First-principles data

With HISS, we obtain for an O vacancy with 2 N in place of 2 O beside it near the interface of monoclinic HfO2(001) on amorphous SiO2 (0.2 Å into the monoclinic HfO2 from interface 1) (remark: one site in one model; a metastable level in HSE06; the defect moves or rebonds away from this site; includes a wider rearrangement of the stack; the same calculation in HSE06 missed its lab check) a transition level above valence band of monoclinic HfO2 (+1/0) of 3.13 eV, a transition level above valence band of monoclinic HfO2 (0/-1) of 6.17 eV and a transition level above valence band of monoclinic HfO2 (-1/-2) of 4.83 eV.